DFT results

## rhombohedral CrNiSi2 (R3)
r2SCAN results
maximum atomic magnetic moment μ_max: 1.48 Bohr magnetons
net magnetization: 0.00 T
magnitude of the spin polarization at the Fermi level: 0.00 %
energetic preference for ferromagnetism over the lowest-lying alternative ordering: -14 meV per magnetic atom

## monoclinic BaLaMnF7 (P21/c)
r2SCAN+U results
remark: the magnetic order is undecided
maximum atomic magnetic moment μ_max: 4.24 Bohr magnetons
net magnetization: 0.40 T
energetic preference for ferromagnetism over the lowest-lying alternative ordering: 0.0 meV per magnetic atom

## Mn3Ge (Pm-3n)
r2SCAN results
remark: the magnetic order is undecided
maximum atomic magnetic moment μ_max: 3.28 Bohr magnetons
net magnetization: 0.00 T
magnitude of the spin polarization at the Fermi level: 0.00 %
energetic preference for ferromagnetism over the lowest-lying alternative ordering: -87 meV per magnetic atom
expt.: Mn3Ge (D0_22, I4/mmm): saturation magnetisation = 0.09 T (298 K); Mn3Ge (hexagonal, P63/mmc): ordered moment = 2 μB (for Mn, neutron diffraction)

## monoclinic Ni3IrO5 (C2/m)
r2SCAN+U results
maximum atomic magnetic moment μ_max: 1.68 Bohr magnetons
net magnetization: 0.00 T
energetic preference for ferromagnetism over the lowest-lying alternative ordering: -70 meV per magnetic atom

## tetragonal Mn2(CN2)N (P-4m2)
r2SCAN+rVV10 results
maximum atomic magnetic moment μ_max: 3.39 Bohr magnetons
net magnetization: 0.00 T
magnitude of the spin polarization at the Fermi level: 0.00 %
energetic preference for ferromagnetism over the lowest-lying alternative ordering: -216 meV per magnetic atom

## monoclinic IrV2O5 (Pm)
r2SCAN+U results
remark: the magnetic order is undecided
maximum atomic magnetic moment μ_max: 0.88 Bohr magnetons
net magnetization: 0.30 T
magnitude of the spin polarization at the Fermi level: 6 %
energetic preference for ferromagnetism over the lowest-lying alternative ordering: 0.0 meV per magnetic atom

## monoclinic CaFeIn3O4 (Cm)
r2SCAN results
maximum atomic magnetic moment μ_max: 3.00 Bohr magnetons
magnitude of the spin polarization at the Fermi level: 32 %

## triclinic In2RuO5 (P1)
r2SCAN results
maximum atomic magnetic moment μ_max: 0.98 Bohr magnetons
net magnetization: 0.00 T

## orthorhombic NiPdF4 (Pmn21)
r2SCAN+U results
maximum atomic magnetic moment μ_max: 1.75 Bohr magnetons
net magnetization: 0.00 T
energetic preference for ferromagnetism over the lowest-lying alternative ordering: -74 meV per magnetic atom

## monoclinic TiNbNi2 (Pm)
r2SCAN results
maximum atomic magnetic moment μ_max: 0.57 Bohr magnetons
magnitude of the spin polarization at the Fermi level: 1 %
energetic preference for ferromagnetism over the lowest-lying alternative ordering: -7 meV per magnetic atom

## tetragonal Lu3FeCo2C3 (P42/mmc)
r2SCAN results
maximum atomic magnetic moment μ_max: 1.89 Bohr magnetons
net magnetization: 0.00 T
magnitude of the spin polarization at the Fermi level: 0.00 %
energetic preference for ferromagnetism over the lowest-lying alternative ordering: -72 meV per magnetic atom

## NaNiMn12Fe3W6O36 (P1)
r2SCAN+U results
maximum atomic magnetic moment μ_max: 4.19 Bohr magnetons
net magnetization: 0.29 T
energetic preference for ferromagnetism over the lowest-lying alternative ordering: -58 meV per magnetic atom

## cubic Mn2Ni2SbTe (F-43m)
r2SCAN results
maximum atomic magnetic moment μ_max: 4.01 Bohr magnetons
net magnetization: 1.00 T
magnitude of the spin polarization at the Fermi level: 99 %
energetic preference for ferromagnetism over the lowest-lying alternative ordering: 94 meV per magnetic atom

## tetragonal Fe2Ga2Ge3 (P-4m2)
r2SCAN results
maximum atomic magnetic moment μ_max: 2.75 Bohr magnetons
net magnetization: 0.40 T
magnitude of the spin polarization at the Fermi level: 24 %
energetic preference for ferromagnetism over the lowest-lying alternative ordering: -5 meV per magnetic atom

## Mn4Al11 (P-1)
r2SCAN results
maximum atomic magnetic moment μ_max: 2.62 Bohr magnetons
net magnetization: 0.12 T
magnitude of the spin polarization at the Fermi level: 10 %

## TaCo2As3 (Pmn21)
r2SCAN+rVV10 results
remark: the magnetic order is undecided
maximum atomic magnetic moment μ_max: 0.41 Bohr magnetons
net magnetization: 0.05 T
magnitude of the spin polarization at the Fermi level: 25 %
energetic preference for ferromagnetism over the lowest-lying alternative ordering: 0.0 meV per magnetic atom

## monoclinic Fe5Ga2O10 (C2)
r2SCAN+U results
maximum atomic magnetic moment μ_max: 3.95 Bohr magnetons
net magnetization: 0.89 T
energetic preference for ferromagnetism over the lowest-lying alternative ordering: -133.4 meV per magnetic atom

## monoclinic Ir2AsO5 (P2/m)
r2SCAN+rVV10 results
maximum atomic magnetic moment μ_max: 0.20 Bohr magnetons
net magnetization: 0.00 T
magnitude of the spin polarization at the Fermi level: 0.00 %
energetic preference for ferromagnetism over the lowest-lying alternative ordering: -11 meV per magnetic atom

## trigonal HfV2Co (P3m1)
r2SCAN results
maximum atomic magnetic moment μ_max: 1.37 Bohr magnetons
net magnetization: 0.00 T
magnitude of the spin polarization at the Fermi level: 0.00 %
energetic preference for ferromagnetism over the lowest-lying alternative ordering: -6 meV per magnetic atom

## monoclinic NiP2Se7 (C2/m)
r2SCAN+rVV10 results
maximum atomic magnetic moment μ_max: 1.32 Bohr magnetons
net magnetization: 0.00 T
energetic preference for ferromagnetism over the lowest-lying alternative ordering: -57 meV per magnetic atom

## NiAu2ZrO4 (C2/m)
r2SCAN+U results
maximum atomic magnetic moment μ_max: 1.69 Bohr magnetons
net magnetization: 0.00 T
energetic preference for ferromagnetism over the lowest-lying alternative ordering: -3 meV per magnetic atom

## tetragonal Ru3Pt3Ga (P4/nmm)
r2SCAN results
remark: the magnetic order is undecided
maximum atomic magnetic moment μ_max: 1.33 Bohr magnetons
net magnetization: 0.00 T
magnitude of the spin polarization at the Fermi level: 0.00 %
energetic preference for ferromagnetism over the lowest-lying alternative ordering: -1 meV per magnetic atom

## orthorhombic VSn4 (Cmmm)
r2SCAN results
maximum atomic magnetic moment μ_max: 2.17 Bohr magnetons
net magnetization: 0.00 T
magnitude of the spin polarization at the Fermi level: 0.00 %
energetic preference for ferromagnetism over the lowest-lying alternative ordering: -170.2 meV per magnetic atom

## monoclinic MnFeF6 (P21/c)
r2SCAN+U results
remark: the magnetic order is undecided
maximum atomic magnetic moment μ_max: 4.09 Bohr magnetons
net magnetization: 0.46 T
energetic preference for ferromagnetism over the lowest-lying alternative ordering: -52 meV per magnetic atom